Calculated properties

DFT-PBE predicts that sodium selenide [Fm-3m] (using the Na2S cell parameters) has a CBM effective mass of 0.23 m0. DFT-PBEsol predicts that cubic zinc sulfide has a CBM effective mass of 0.17 m0. Experimentally, it has an electron mass of 0.34 m_e (zincblende, average mass at zone centre). DFT-PBEsol gives CaZn2As2 [P-3m1] a CBM effective mass of 0.19 m0. LAK predicts that potassium tetrabromoplatinate(II) [P4/mmm] (+2% (001) biaxial strain, out-of-plane dimension fixed) has a CBM effective mass of 0.70 m0. DFT-PBEsol predicts that rock-salt SrS [Fm-3m] (+3% shear strain between [001] and [110]) (remark: doubtful) has a CBM effective mass of 0.40 m0. DFT-PBEsol predicts that Sc2AlN3 [P3m1] has a CBM effective mass of 1.50 m0. DFT-PBEsol gives zincblende gallium phosphide [F-43m] a CBM effective mass of 0.32 m0. As measured, it has an electron mass of 0.25 m_e (n-type, cyclotron mass, B along [100], pulsed-field cyclotron resonance). rSCAN predicts that zincblende zinc selenide [F-43m] (+2% strain along [001], no Poisson relaxation) has a CBM effective mass of 0.12 m0. Measurements on unstrained ZnSe (zincblende, F-43m) find an electron mass of 0.14 m_e. optB88-vdW gives cubic perovskite cesium calcium fluoride a CBM effective mass of 0.45 m0. AM05 gives antifluorite lithium sulfide (-2.4% isotropic strain within the (111) plane) a CBM effective mass of 0.39 m0. DFT-r2SCAN gives InGa2P2As [P3m1] a CBM effective mass of 0.09 m0. PBEsol+U predicts that zinc silicon nitride [P3m1] (+1% isotropic strain within the (0001) plane) has a CBM effective mass of 0.26 m0.